Calculated properties

## CaIPSr in Pmm2, orthorhombic, at 4.5 GPa
PBEsol results
largest I–ligand distance in the first coordination shell: 3.171 Å
ΔV/V$_{0}$: -13.74 %

## SSeI4 in Cmmm, at 0.5 GPa
rev-vdW-DF2 results
largest I–ligand distance in the first coordination shell: 2.813 Å
ΔV/V$_{0}$: -3.549 %

## Ag$_{4}$CsI$_{6}$Rb in Amm2, orthorhombic, -1.2% uniaxial deformation along [010]
PBEsol results
largest I–ligand distance in the first coordination shell: 2.918 Å
average Poisson strain: 0.434 %

## CsI$_{8}$Rb in Pc, monoclinic, -1% isotropic strain within the (001) plane
PBE results
largest I–ligand distance in the first coordination shell: 3.293 Å
strain perpendicular to the (001) plane: 0.850 %

## CuIInP in I2$_{1}$2$_{1}$2$_{1}$, orthorhombic
PBE results
largest I–ligand distance in the first coordination shell: 3.048 Å

## Br$_{5}$Cs$_{2}$IPb$_{2}$ in Cmmm, orthorhombic
PBEsol results
largest I–ligand distance in the first coordination shell: 3.132 Å